Computed values

With r²SCAN+D3(BJ)-ATM, we obtain for InGa3Te2Se2 in P3m1 a compression modulus of 26 GPa.

Calculations on Na3BiO4 in I-42m with PET-OMat-S (machine-learned potential) yield a compression modulus of 40 GPa.

Calculations on ordered Sn1.5Ge1.5N4 in Imm2 with MACE-MPA-0+D3(BJ) (machine-learned potential) yield a compression modulus of 202 GPa.

Calculations on HfV2Si3 in Cmmm with PET-OMAD-S (machine-learned potential) yield a compression modulus of 151 GPa.